MS2 gives Hf₂TaNbTe₈ (No. 12) (remark: doubtful: it includes the strain energy of another functional's geometry) a ΔH_mix relative to HfTaTe₄ (P2/m) and HfNbTe₄ (P2/m) of -0.247 meV per atom.